DFT results

Calculations on rhombohedral NaScTiSnO6 in R3 with MACE-MPA-0 (machine-learned potential) yield a ΔH_mix relative to NaScTi2O6 (R3) and NaScSn2O6 (R3) of -3.853 meV atom⁻¹.